NiK2F2Br2 (No. 12) by MACE-MPA-0 (machine-learned potential) → lowest optical phonon at the zone centre (negative if imaginary) 51.91 cm⁻¹